Simulation summary

Q: What does r2SCAN give for cotunnite-type CaH2 (Pnma)?
A: The cohesive energy is 2.93 eV per atom.
When CaH2 (Pnma) is measured, the cohesive energy is 2.75 eV per atom.

Q: What does r2SCAN give for Ni3O6Te (R3)?
A: The cohesive energy is 4.50 eV per atom.